Calculated properties

Sc3Pd4In4 (Immm) by DFT (r2SCAN) → ε_2^inter(0.5 eV) 72, ε_2^inter(0.75 eV) 78, ε_2^inter(1 eV) 56, ε_2^inter(1.25 eV) 36, ε_2^inter(1.5 eV) 23, ε_2^inter(2 eV) 15
Sc2Mg2Cu2AuZn (P-4m2) by DFT (r2SCAN) → reflectivity for light of wavelength 450 nm 38 %, reflectivity for light of wavelength 550 nm 45 %, reflectivity for light of wavelength 633 nm 60 %, reflectivity for light of wavelength 650 nm 63 %
Nb2Ru2Zn (Cmcm) by DFT (r2SCAN) → ρλ product along the least favorable axis 27.9 ×10⁻¹⁶ Ω m²
Li2EuGeSeS3 (Cm) by DFT (r2SCAN) → principal EFG component V_zz at the Li site 0.185 ×10²¹ V/m², asymmetry parameter of the electric field gradient at Li 0.16, magnitude of the Li quadrupole coupling constant 0.179 MHz, position of the highest-frequency peak in the lithium NQR spectrum 0.090 MHz, principal EFG component V_zz at the Eu site -2.17 ×10²¹ V/m², asymmetry parameter of the electric field gradient at Eu 0.54
BaCuInSe3 (Cmcm) by r2SCAN+rVV10 → single-crystal elastic constant C44 16.9 GPa, single-crystal elastic constant C55 22.2 GPa, single-crystal elastic constant C66 26.2 GPa
Ag5Al (P-62m) by DFT (r2SCAN) → average Bader charge of Ag -0.20 e, average Bader charge of Al 1.01 e
Rb2PdRh2S4 (Fmmm) by DFT (r2SCAN) → 3p orbital population per S atom (occupied states) 4.6, band center ε_3p − E_VBM of occupied S states -3.66 eV
ZrNi4B4 (P42/nmc) by DFT (r2SCAN) → free-carrier plasma frequency 4.00 eV, r.m.s. Fermi speed 3.46 ×10⁵ m/s, ρ_0λ product 11.7 ×10⁻¹⁶ Ω m², smallest intraband plasma frequency 3.55 eV, max. plasma freq. 4.21 eV, product of resistivity and electron mean free path along the most favourable axis 10.9 ×10⁻¹⁶ Ω m²